Calculations on Ge6TeSe5 in No. 8 with rev-vdW-DF2 yield an enthalpy of formation of -0.29 eV per atom.